Computed values

Within transition-state theory on rev-vdW-DF2//r2SCAN+rVV10 (no better than guessing on published processes), the initial uptake of Si2Cl6 after the inhibitor (dimethylamino)trimethylsilane (100 Pa; a layer with a one-molecule gap in each cell wherever it stays) on Si(100)-(2×1) with H-Si-Si-H dimers versus OH-terminated amorphous SiO2 (4.1 groups/nm²) (precursor partial pressure 10 Pa) (remark: this method missed its lab check on sticking probabilities; first steps on ideal surfaces, not a film's selectivity; one patch of a glass that a learned potential made; the limits are for a further step that takes 1 s or no time; the slab has a lower form; this approach missed its lab check on selectivity) is found to have a lower-bound log10 uptake selectivity (rate on H-terminated Si over rate on SiO2) at 250 °C of -4.6 and an upper bound on log₁₀[r_uptake(H-terminated Si)/r_uptake(SiO2)] at T = 250 °C of -1.5.